With r²SCAN+rVV10 with independent particles and HSE06's gap, at long wavelengths, we obtain for FSbSe₂Sr (space group #14) a long-wavelength birefringence in the independent-particle approximation of 0.700 and a long-wavelength refractive index (IPA) of 2.99.
With r²SCAN with independent particles and HSE06's gap, at long wavelengths, we obtain for mercuric tungstate (space group #15) a long-wavelength birefringence in the independent-particle approximation of 0.235 and a long-wavelength refractive index (IPA) of 2.17.
With r²SCAN with independent particles and HSE06's gap, at long wavelengths, we obtain for tin(II) oxide (space group #202) a long-wavelength birefringence in the independent-particle approximation of 0.000 and a long-wavelength refractive index (IPA) of 1.79. Experimentally, SnO (P4/nmm) has a refractive index of 2.78 (at 589 nm).
Calculations on Rb2LiScCl6 (space group Fm-3m) with r²SCAN+rVV10 with independent particles and HSE06's gap, at long wavelengths yield a long-wavelength birefringence in the independent-particle approximation of 0.000 and a long-wavelength refractive index (IPA) of 1.73.
With r²SCAN with independent particles and HSE06's gap, at long wavelengths, we obtain for SnNb2O6 (space group C2/c) a long-wavelength birefringence in the independent-particle approximation of 0.221 and a long-wavelength refractive index (IPA) of 2.44.
With r²SCAN+rVV10 with independent particles and HSE06's gap, at long wavelengths, we obtain for BrClNbO (space group #5) a long-wavelength birefringence in the independent-particle approximation of 0.462 and a long-wavelength refractive index (IPA) of 2.33.
Calculations on Ge2SbTe3Cl (space group R3m) with r²SCAN+rVV10 with independent particles and HSE06's gap, at long wavelengths yield a long-wavelength birefringence in the independent-particle approximation of 0.631 and a long-wavelength refractive index (IPA) of 5.06.
With r²SCAN with independent particles and HSE06's gap, at long wavelengths, we obtain for langasite-type barium niobium gallium silicate a long-wavelength birefringence in the independent-particle approximation of 0.037 and a long-wavelength refractive index (IPA) of 1.81.
Calculations on CdCsScSe₃ (space group #63) with r²SCAN with independent particles and HSE06's gap, at long wavelengths yield a long-wavelength birefringence in the independent-particle approximation of 0.185 and a long-wavelength refractive index (IPA) of 2.37.
Calculations on P₄Si₂W (space group #194) with r²SCAN+rVV10 with independent particles and HSE06's gap, at long wavelengths yield a long-wavelength birefringence in the independent-particle approximation of 0.464 and a long-wavelength refractive index (IPA) of 3.59.
Calculations on Br₅SbZn₄ (space group #25) with r²SCAN+rVV10 with independent particles and HSE06's gap, at long wavelengths yield a long-wavelength birefringence in the independent-particle approximation of 0.045 and a long-wavelength refractive index (IPA) of 2.15.
With r²SCAN+rVV10 with independent particles and HSE06's gap, at long wavelengths, we obtain for Hg4SbF5 (space group C2) a long-wavelength birefringence in the independent-particle approximation of 1.520 and a long-wavelength refractive index (IPA) of 2.81.
Calculations on BiHNa₄ (space group #36) with r²SCAN with independent particles and r²SCAN's gap, at long wavelengths yield a long-wavelength birefringence in the independent-particle approximation of 0.045 and a long-wavelength refractive index (IPA) of 2.81.
With r²SCAN with independent particles and HSE06's gap, at long wavelengths, we obtain for niobium dioxide fluoride (space group #74) a long-wavelength birefringence in the independent-particle approximation of 0.660 and a long-wavelength refractive index (IPA) of 2.13.
With r²SCAN+rVV10 with independent particles and HSE06's gap, at long wavelengths, we obtain for F₄In₂OZr (space group #62) a long-wavelength birefringence in the independent-particle approximation of 0.233 and a long-wavelength refractive index (IPA) of 2.03.
Calculations on CGeN₂ (space group #13) with r²SCAN with independent particles and HSE06's gap, at long wavelengths yield a long-wavelength birefringence in the independent-particle approximation of 0.828 and a long-wavelength refractive index (IPA) of 2.10.
With r²SCAN+rVV10 with independent particles and r²SCAN+rVV10's gap, at long wavelengths, we obtain for AuNa₅Sb₂ (space group #166) a long-wavelength birefringence in the independent-particle approximation of 1.076 and a long-wavelength refractive index (IPA) of 3.05.
Calculations on tialite (dialuminium titanium pentaoxide) with r²SCAN with independent particles and HSE06's gap, at long wavelengths yield a long-wavelength birefringence in the independent-particle approximation of 0.102 and a long-wavelength refractive index (IPA) of 1.91. As measured, it has a refractive index of 2.025 (at 589 nm, least principal value).
Calculations on sodium metaantimonite (space group #15) with r²SCAN with independent particles and HSE06's gap, at long wavelengths yield a long-wavelength birefringence in the independent-particle approximation of 0.178 and a long-wavelength refractive index (IPA) of 2.04.
With r²SCAN with independent particles and HSE06's gap, at long wavelengths, we obtain for Al₁₂O₂₁Sr₈Te₂ (space group #8) a long-wavelength birefringence in the independent-particle approximation of 0.042 and a long-wavelength refractive index (IPA) of 1.85.